HfSn6Te8 [R-3]
functional: r²SCAN+rVV10
crystal density: 6.01 g/cm^3
decomposition energy (negative if stable): 99 meV/atom
cohesive energy E$_{c}$: 3.49 eV/atom

monoclinic V$_{4}$Ca$_{3}$O$_{13}$ [C2/c]
functional: r2SCAN
crystal density: 3.08 g/cm^3
decomposition energy (negative if stable): 33 meV/atom
cohesive energy E$_{c}$: 5.99 eV/atom

cubic Al$_{7}$Ni$_{3}$ [Im-3m]
functional: r2SCAN
crystal density: 4.24 g/cm^3
decomposition energy (negative if stable): 34 meV/atom
cohesive energy E$_{c}$: 4.37 eV/atom
D(E$_{F}$): 0.26 per eV per atom

monoclinic HgAg$_{2}$GeTe$_{3}$Se [Cm]
functional: r²SCAN+rVV10
crystal density: 6.60 g/cm^3
decomposition energy (negative if stable): 27 meV/atom
cohesive energy E$_{c}$: 2.79 eV/atom

orthorhombic NiZrSi [Pnma]
functional: r2SCAN
crystal density: 6.63 g/cm^3
decomposition energy (negative if stable): -37 meV/atom
cohesive energy E$_{c}$: 5.93 eV/atom
D(E$_{F}$): 0.16 per eV per atom

orthorhombic Al$_{4}$FeY [Pmma]
functional: r2SCAN
crystal density: 4.08 g/cm^3
decomposition energy (negative if stable): 42 meV/atom
cohesive energy E$_{c}$: 4.25 eV/atom
D(E$_{F}$): 0.37 per eV per atom

tetragonal Cu$_{2}$BaAs$_{2}$ [I4/mmm]
functional: r2SCAN
crystal density: 6.61 g/cm^3
decomposition energy (negative if stable): 8 meV/atom
cohesive energy E$_{c}$: 3.73 eV/atom
D(E$_{F}$): 0.48 per eV per atom

tetragonal Sn$_{2}$NiNb$_{4}$ [I4/mcm]
functional: r2SCAN
crystal density: 8.20 g/cm^3
decomposition energy (negative if stable): 108 meV/atom
cohesive energy E$_{c}$: 5.42 eV/atom
D(E$_{F}$): 0.81 per eV per atom

DyCd5 [Cmmm]
functional: r2SCAN
crystal density: 8.86 g/cm^3
decomposition energy (negative if stable): 26 meV/atom
D(E$_{F}$): 0.41 per eV per atom

tetragonal MgLiBN$_{2}$ [I-4m2]
functional: r2SCAN
crystal density: 1.85 g/cm^3
decomposition energy (negative if stable): -22 meV/atom
cohesive energy E$_{c}$: 4.89 eV/atom
experiment: MgLiBN2 (tetragonal): density = 1.81 g/cm³ (X-ray density)

trigonal Ru$_{16}$FeCa$_{7}$O$_{48}$ [P-31m]
functional: r2SCAN
crystal density: 5.09 g/cm^3
decomposition energy (negative if stable): 30 meV/atom
cohesive energy E$_{c}$: 5.14 eV/atom

enargite-type Cu$_{3}$PS$_{4}$
functional: r²SCAN+rVV10
crystal density: 4.29 g/cm^3
decomposition energy (negative if stable): -70 meV/atom
cohesive energy E$_{c}$: 3.91 eV/atom

tetragonal Zn$_{2}$GeTe$_{4}$ [I-4]
functional: r²SCAN+rVV10
crystal density: 5.70 g/cm^3
decomposition energy (negative if stable): 16 meV/atom
cohesive energy E$_{c}$: 2.78 eV/atom

α-ThC$_{2}$ [C2/c]
functional: r²SCAN+rVV10
crystal density: 9.14 g/cm^3
decomposition energy (negative if stable): -66 meV/atom
cohesive energy E$_{c}$: 7.66 eV/atom
D(E$_{F}$): 0.33 per eV per atom
experiment: density = 8.96 g/cm³ (monoclinic), cohesive energy = 7.35 eV per atom (monoclinic, atomization energy from thermochemical data at 298 K)

monoclinic W$_{2}$NbO$_{8}$ [P2$_{1}$/m]
functional: r²SCAN+rVV10
crystal density: 6.00 g/cm^3
decomposition energy (negative if stable): 108 meV/atom
cohesive energy E$_{c}$: 6.62 eV/atom
D(E$_{F}$): 0.15 per eV per atom

Cs24Pr8ScSb15O48 [P3m1]
functional: r2SCAN
crystal density: 5.14 g/cm^3
decomposition energy (negative if stable): 25 meV/atom

trigonal ordered Mg$_{0.2}$Zn$_{0.8}$Se [P3m1]
functional: r2SCAN
crystal density: 4.82 g/cm^3
decomposition energy (negative if stable): 14 meV/atom
cohesive energy E$_{c}$: 2.99 eV/atom

SbAs3Te6 [P21/m]
functional: r²SCAN+rVV10
crystal density: 5.90 g/cm^3
decomposition energy (negative if stable): 31 meV/atom
cohesive energy E$_{c}$: 2.71 eV/atom

orthorhombic GaLiS$_{2}$
functional: r2SCAN
crystal density: 2.91 g/cm^3
decomposition energy (negative if stable): -103 meV/atom
cohesive energy E$_{c}$: 3.76 eV/atom
experiment: density = 2.94 g/cm³ (calculated X-ray density)

orthorhombic RhSi [Pnma]
functional: r2SCAN
crystal density: 7.96 g/cm^3
decomposition energy (negative if stable): -49 meV/atom
cohesive energy E$_{c}$: 5.90 eV/atom
D(E$_{F}$): 0.27 per eV per atom
experiment: density = 8.071 g/cm³ (MnP type, X-ray density)

rhombohedral SnIn$_{6}$Br$_{8}$ [R-3]
functional: r²SCAN+rVV10
crystal density: 4.60 g/cm^3
decomposition energy (negative if stable): 60 meV/atom
cohesive energy E$_{c}$: 2.79 eV/atom

monoclinic Ir$_{3}$NiO$_{6}$ [P2/m]
functional: r2SCAN
crystal density: 11.07 g/cm^3
decomposition energy (negative if stable): 147 meV/atom
cohesive energy E$_{c}$: 5.10 eV/atom
D(E$_{F}$): 0.29 per eV per atom

tetragonal Zn$_{3}$Ir [I4/mmm]
functional: r2SCAN
crystal density: 11.87 g/cm^3
decomposition energy (negative if stable): 13 meV/atom
cohesive energy E$_{c}$: 3.15 eV/atom
D(E$_{F}$): 0.31 per eV per atom

Ag2PdPt3S8 [P2/m]
functional: r²SCAN+rVV10
crystal density: 7.20 g/cm^3
decomposition energy (negative if stable): -5 meV/atom
cohesive energy E$_{c}$: 4.20 eV/atom